With r2SCAN+U, we obtain for rhombohedral YScCr2O6 (space group No. 146) a gap slope with pressure of 11.7 meV/GPa, a calculated gap slope with log volume of -2.02 eV, a calculated least direct gap slope with log volume of -2.05 eV, a log moment slope with log volume of 0.21 and a hydrostatic bulk modulus of 173 GPa. Calculations on orthorhombic LaScSe3 (space group No. 62) with r2SCAN+rVV10 yield a gap slope with pressure of -2.9 meV/GPa, a calculated gap slope with log volume of 0.21 eV, a calculated least direct gap slope with log volume of 0.21 eV and a hydrostatic bulk modulus of 70.0 GPa.